With DFT-r2SCAN, we obtain for orthorhombic Al5GaIr6 (space group Cmmm) a density of 13.94 g/cm³, a mean distance to the nearest neighbour of 2.590 Å, a lattice constant a of 4.241 Å, a lattice constant b of 12.73 Å, a lattice constant c of 5.991 Å and a mean distance from the Ir site to its 8 nearest neighbours of 2.597 Å. With DFT-r2SCAN, we obtain for orthorhombic In6AgZnAu4Y4Cd2 (space group Imm2) a density of 9.264 g/cm³, a mean distance to the nearest neighbour of 2.897 Å, a lattice constant a of 7.580 Å, a lattice constant b of 13.57 Å, a lattice constant c of 7.775 Å and a mean distance from the Cd site to its 11 nearest neighbours of 3.184 Å. With DFT-PBEsol, we obtain for orthorhombic La4Sc4Sb3As (space group Amm2) a density of 6.431 g/cm³, a mean distance to the nearest neighbour of 2.876 Å, a lattice constant a of 6.042 Å, a lattice constant b of 6.043 Å, a lattice constant c of 16.63 Å and a mean distance from the Sc site to its first shell of neighbours of 3.325 Å. With DFT-r2SCAN, we obtain for hexagonal In2RuZr6 (space group P-62m) a density of 7.380 g/cm³, a mean distance to the nearest neighbour of 2.876 Å, a lattice constant a of 8.187 Å, a lattice constant c of 3.403 Å and a mean distance from the In site to its 9 nearest neighbours of 3.072 Å. Calculations on tetragonal CuY3O (space group P4/mbm) with DFT-r2SCAN yield a density of 5.629 g/cm³, a mean distance to the nearest neighbour of 2.498 Å, a lattice constant a of 6.519 Å, a lattice constant c of 4.807 Å and a mean distance from the Y site to its 2 nearest neighbours of 2.384 Å. With DFT-r2SCAN, we obtain for BaYZn2Ga2 (space group P-3m1) a density of 5.764 g/cm³, a mean distance to the nearest neighbour of 2.835 Å, a lattice constant a of 4.504 Å, a lattice constant c of 8.139 Å and a mean distance from the Ba site to its 14 nearest neighbours of 3.688 Å. Calculations on orthorhombic Li3NaK8As4 (space group Imm2) with DFT-r2SCAN yield a density of 2.271 g/cm³, a mean distance to the nearest neighbour of 3.133 Å, a lattice constant a of 5.077 Å, a lattice constant b of 21.57 Å, a lattice constant c of 8.765 Å and a mean distance from the As site to its first shell of neighbours of 3.139 Å. With HSE06+D3, we obtain for monoclinic C7H8N4Te (space group P21) (at 3 GPa) a density of 2.492 g/cm³, a mean distance to the nearest neighbour of 1.205 Å, a shortest distance from H to its first shell of neighbours of 1.026 Å, a longest distance from H to its first shell of neighbours of 1.090 Å and a change in volume of -17.90 %. With r2SCAN+D3(BJ), we obtain for triclinic C7H5I2NO2 (space group P-1) a density of 2.852 g/cm³, a mean distance to the nearest neighbour of 1.262 Å, a lattice constant a of 4.418 Å, a lattice constant b of 9.106 Å, a lattice constant c of 11.95 Å and a mean distance from the I site to its first shell of neighbours of 2.096 Å. Calculations on tetragonal AgHfSiAs (space group P4/nmm) with DFT-PBEsol yield a density of 9.396 g/cm³, a mean distance to the nearest neighbour of 2.688 Å, a lattice constant a of 3.712 Å, a lattice constant c of 9.987 Å and a mean distance from the Ag site to its 8 nearest neighbours of 2.706 Å. Calculations on monoclinic C3H3BrN2Se3 (space group P21/m) with HSE06+D3 yield a density of 2.824 g/cm³, a mean distance to the nearest neighbour of 1.413 Å, a lattice constant b of 7.364 Å, a lattice constant c of 8.798 Å, a β of the conventional cell of 95.48 ° and a mean distance from the Se site to its first shell of neighbours of 1.862 Å. Calculations on triclinic Ag5Si2 (space group P-1) with DFT-PBEsol yield a density of 8.794 g/cm³, a mean distance to the nearest neighbour of 2.725 Å, a lattice constant a of 4.856 Å, a lattice constant b of 4.877 Å, a lattice constant c of 5.019 Å and a mean distance from the Si site to its 12 nearest neighbours of 2.821 Å. Calculations on orthorhombic InLu3Mg2 (space group Cmmm) with DFT-PBEsol yield a density of 7.803 g/cm³, a mean distance to the nearest neighbour of 3.144 Å, a lattice constant a of 5.130 Å, a lattice constant b of 15.49 Å, a lattice constant c of 3.687 Å and a mean distance from the Lu site to its first shell of neighbours of 3.263 Å. With DFT-PBEsol, we obtain for tetragonal Mn3Co (space group P4/nmm) (remark: doubtful) a density of 9.037 g/cm³, a mean distance to the nearest neighbour of 2.417 Å, a lattice constant a of 2.437 Å, a lattice constant c of 13.85 Å and a mean distance from the Mn site to its 12 nearest neighbours of 2.443 Å. With DFT-r2SCAN, we obtain for rhombohedral CrB3 (space group R-3m) a density of 4.436 g/cm³, a mean distance to the nearest neighbour of 1.827 Å, a lattice constant a of 5.127 Å, a lattice constant c of 8.327 Å and a mean distance from the Cr site to its 12 nearest neighbours of 2.202 Å. With DFT-r2SCAN, we obtain for orthorhombic Cu5MoNb6 (space group Immm) a density of 8.763 g/cm³, a mean distance to the nearest neighbour of 2.690 Å, a lattice constant a of 4.445 Å, a lattice constant b of 6.198 Å, a lattice constant c of 13.36 Å and a mean distance from the Cu site to its 8 nearest neighbours of 2.708 Å. With DFT-r2SCAN, we obtain for ScMnIr4 (space group F-43m) (remark: not the ground state) a density of 14.67 g/cm³, a mean distance to the nearest neighbour of 2.737 Å, a lattice constant a of 7.326 Å and a mean distance from the Ir site to its 6 nearest neighbours of 2.590 Å. Calculations on trigonal ordered Ta0.5Nb0.5N (space group P-3m1) with DFT-r2SCAN yield a density of 11.59 g/cm³, a mean distance to the nearest neighbour of 2.225 Å, a lattice constant a of 2.916 Å, a lattice constant c of 17.63 Å and a mean distance from the Nb site to its 6 nearest neighbours of 2.240 Å. Calculations on hexagonal SnLiSr (space group P-6m2) with DFT-r2SCAN yield a density of 4.131 g/cm³, a mean distance to the nearest neighbour of 3.117 Å, a lattice constant a of 5.064 Å, a lattice constant c of 3.860 Å and a mean distance from the Li site to its 3 nearest neighbours of 2.924 Å. With DFT-r2SCAN, we obtain for hexagonal SnGaFe6 (space group P-6m2) a density of 8.226 g/cm³, a mean distance to the nearest neighbour of 2.531 Å, a lattice constant a of 5.335 Å, a lattice constant c of 4.287 Å and a mean distance from the Sn site to its 12 nearest neighbours of 2.694 Å. Calculations on cubic Sc4P3Bi (space group Pm-3m) with DFT-r2SCAN yield a density of 4.760 g/cm³, a mean distance to the nearest neighbour of 2.759 Å, a lattice constant a of 5.519 Å and a mean distance from the Sc site to its 6 nearest neighbours of 2.759 Å. With DFT-r2SCAN, we obtain for tetragonal GaFeLu2C (space group P4/mmm) a density of 9.788 g/cm³, a mean distance to the nearest neighbour of 2.281 Å, a lattice constant a of 4.771 Å, a lattice constant c of 3.633 Å and a mean distance from the Lu site to its 2 nearest neighbours of 2.386 Å. With DFT-r2SCAN, we obtain for orthorhombic Ti4Zr2NbTaAs4 (space group Amm2) a density of 7.756 g/cm³, a mean distance to the nearest neighbour of 2.684 Å, a lattice constant a of 5.308 Å, a lattice constant b of 5.303 Å, a lattice constant c of 14.41 Å and a mean distance from the Ta site to its 5 nearest neighbours of 2.731 Å. Calculations on rhombohedral Ga7As5Sb2 (space group R3m) with DFT-r2SCAN yield a density of 5.362 g/cm³, a mean distance to the nearest neighbour of 2.484 Å, a lattice constant a of 4.105 Å, a lattice constant c of 70.41 Å and a mean distance from the Ga site to its 4 nearest neighbours of 2.515 Å.